First-principles data

We ran r2SCAN+rVV10, from the Fermi surface on Ta7B4C4 [Immm] and found that its average plasma frequency ωp is 3.98 eV.
When tetragonal Ca2PdH4 [No. 139] is calculated with r2SCAN+rVV10, from the Fermi surface, the average plasma frequency ωp is 3.43 eV.
We ran r2SCAN, from the Fermi surface on rhombohedral KAg4Sb2 [No. 166] and found that its average plasma frequency ωp is 3.73 eV.
When orthorhombic Pd2B [No. 58] is calculated with r2SCAN+rVV10, from the Fermi surface, the average plasma frequency ωp is 5.88 eV.
When hexagonal Ni3GaTe2 [No. 194] is calculated with r2SCAN+rVV10, from the Fermi surface, the average plasma frequency ωp is 4.02 eV.
We ran r2SCAN, from the Fermi surface on Th2Al2C3 [C2/m] and found that its average plasma frequency ωp is 1.59 eV.
When tetragonal Th3Ir [No. 121] is calculated with r2SCAN, from the Fermi surface, the average plasma frequency ωp is 2.43 eV.
We ran r2SCAN, from the Fermi surface on orthorhombic ThIn [No. 63] and found that its average plasma frequency ωp is 3.19 eV.